Task: estimate the DFT-PBEsol result for a neutral H interstitial in Li2SnF6 in P42/mnm (36-atom cell, from the pure elements).
Answer: E_form 1.4 eV

Q: What does DFT-PBEsol give for the V(Ge)^{0} defect (site 1 of 2) in GeSi2 in P2/m (48-atom supercell, Ge-rich conditions)?
A: The E_form is 3.2 eV.

Q: What does DFT (LDA) give for the Cd(i)^{0} defect in HgCd7S7Se in Cm (32-atom supercell, elemental reference states) (remark: doubtful: it includes the strain energy of another functional's geometry)?
A: The E_form is 0.7 eV.

Task: estimate the DFT-HSE06 result for the Sc(Ga)^{0} defect in Ga3Sc10Sb3 in P-62m (32-atom supercell, elemental reference states) (remark: doubtful: it includes the strain energy of another functional's geometry).
Answer: E_form 3.0 eV

Task: estimate the r2SCAN+SOC result for the Ta(Mo)^{0} defect in Co12Mo2TaTi in P-6m2 (48-atom supercell, elemental reference states) (remark: doubtful: it includes the strain energy of another functional's geometry).
Answer: E_form -0.8 eV

Task: estimate the DFT-HSE06 result for the V(N)^{0} defect in hexagonal nickel nitride (24-atom supercell, N-rich conditions) (remark: doubtful: it includes the strain energy of another functional's geometry).
Answer: E_form 0.9 eV

Q: What does PBEsol+D3 give for the Sb(i)^{0} defect in Ga6PSb5 in Pmm2 (24-atom supercell, elemental reference states) (remark: doubtful: it includes the strain energy of another functional's geometry)?
A: The E_form is 2.8 eV.

Q: What does r2SCAN+SOC give for a neutral N interstitial in MgPd2Zn in I4/mmm (32-atom cell, from the pure elements)?
A: The E_form is 1.8 eV.

Task: estimate the DFT-r2SCAN result for the Ta(Ir)^{0} defect (next to 6 Co, 2 Ir, 2 Ta and 2 Ti) in Co4Ir2TaTi in Pmm2 (32-atom supercell, elemental reference states).
Answer: E_form 1.1 eV

Q: What does HSE06+D3(BJ) give for the V(S)^{0} defect (site 2 of 3) in Pt2Ti2S3Se5 in Pm (24-atom supercell, elemental reference states) (remark: doubtful: it includes the strain energy of another functional's geometry)?
A: The E_form is 2.6 eV.

Task: estimate the vdW-DF3-opt1 result for a neutral Ga-on-As antisite in Ga4N3As in Pm (32-atom cell, from the pure elements) (remark: doubtful: it includes the strain energy of another functional's geometry).
Answer: E_form 0.6 eV

Task: estimate the PET-OMat-S (machine-learned potential) result for the V(Al)^{0} defect (site 1 of 3) in Al3W in Pmm2 (32-atom supercell, Al-rich conditions).
Answer: E_form 1.0 eV

Q: What does DFT-PBEsol give for the Cl(i)^{0} defect in K2PtCl6-type rubidium hexachlorozirconate (36-atom supercell, elemental reference states)?
A: The E_form is 1.0 eV.

Q: What does DFT-HSE06 give for the Ti(Pd)^{0} defect in GaPdCoTi in I-4m2 (32-atom supercell, elemental reference states) (remark: doubtful: it includes the strain energy of another functional's geometry)?
A: The E_form is 1.7 eV.

Task: estimate the r2SCAN+rVV10 result for the Pd(Sc)^{0} defect in NiPdScMg in F-43m (32-atom supercell, elemental reference states).
Answer: E_form 1.0 eV

Q: What does rVV10 give for a neutral Te vacancy in TeOSe in P21/m (24-atom cell, from the pure elements) (remark: doubtful: the cell's symmetry or starting geometry may have kept it from a lower structure)?
A: The E_form is 2.3 eV.

Q: What does rVV10 give for the V(Au)^{0} defect in Al2AuZr in P4/mmm (32-atom supercell, elemental reference states) (remark: doubtful: it includes the strain energy of another functional's geometry)?
A: The E_form is 2.2 eV.

Q: What does r2SCAN+D3(BJ)-ATM give for the V(Po)^{0} defect in CdBaOPo in P63mc (32-atom supercell, elemental reference states) (remark: doubtful: it includes the strain energy of another functional's geometry)?
A: The E_form is 2.0 eV.

Task: estimate the DFT-HSE06 result for the O(i)^{0} defect in AlSc5N6 in Pmmm (48-atom supercell, elemental reference states) (remark: doubtful: it includes the strain energy of another functional's geometry).
Answer: E_form 0.0 eV

Q: What does DFT-PBEsol give for the Fe(Ru)^{0} defect in Al3Fe2Ru in P4/mmm (24-atom supercell, elemental reference states) (remark: doubtful: it relaxed to a cell whose proportions differ from the given one's by over 8%)?
A: The E_form is 0.6 eV.

Q: What does DFT-PBEsol give for the V(Zn)^{0} defect (site 3 of 3) in Zn3Cd4Te7 in Imm2 (28-atom supercell, elemental reference states)?
A: The E_form is 2.3 eV.

Task: estimate the DFT-PBEsol result for the As(Al)^{0} defect (next to 1 As and 3 P) in Al3Ga4P3As4 in Cm (28-atom supercell, elemental reference states).
Answer: E_form 2.5 eV

Q: What does DFT-PBEsol give for the Cu(i)^{0} defect in ZnCu2I4 in P-42m (28-atom supercell, elemental reference states)?
A: The E_form is 2.2 eV.

Q: What does DFT (LDA) give for the H(i)^{0} defect in Mo2WSe2Te4 in P-6m2 (36-atom supercell, elemental reference states) (remark: doubtful: it includes the strain energy of another functional's geometry)?
A: The E_form is 0.3 eV.

Q: What does DFT (LDA) give for the Al(Co)^{0} defect in AlCo2Ge in P4/mmm (32-atom supercell, elemental reference states) (remark: doubtful: it includes the strain energy of another functional's geometry)?
A: The E_form is 1.9 eV.

Q: What does DFT (LDA) give for the V(C)^{0} defect (site 1 of 4) in TiSi5C6 in R3 (48-atom supercell, elemental reference states) (remark: doubtful: it includes the strain energy of another functional's geometry)?
A: The E_form is 2.4 eV.

Task: estimate the DFT-HSE06 result for the Si(Ga)^{0} defect (4-fold site) in Ga5Ba5Si in P-6m2 (33-atom supercell, elemental reference states) (remark: doubtful: it includes the strain energy of another functional's geometry).
Answer: E_form 0.2 eV

Task: estimate the TM result for the V(P)^{0} defect in Pt3CaP in I4mm (25-atom supercell, elemental reference states) (remark: doubtful: it includes the strain energy of another functional's geometry).
Answer: E_form 2.8 eV

Q: What does PET-OMAD-S (machine-learned potential) give for the V(Mg)^{0} defect in HgMgSe2 in P21/m (32-atom supercell, elemental reference states)?
A: The E_form is 3.8 eV.

Q: What does DFT-HSE06 give for the Cd(Zn)^{0} defect in Zn2CdMgO4 in P-42m (32-atom supercell, elemental reference states) (remark: doubtful: it includes the strain energy of another functional's geometry)?
A: The E_form is 1.2 eV.

Q: What does r2SCAN+SOC give for a neutral Ta-on-Al antisite (next to 8 Al, 1 Nb, 1 Ta and 2 W) in TaNbWAl9 in Fmm2 (36-atom cell, from the pure elements) (remark: doubtful: it includes the strain energy of another functional's geometry)?
A: The E_form is 0.7 eV.

Task: estimate the r2SCAN+rVV10 result for the Fe(Zn)^{0} defect in ZnFeLa2O6 in R-3 (40-atom supercell, elemental reference states).
Answer: E_form -0.7 eV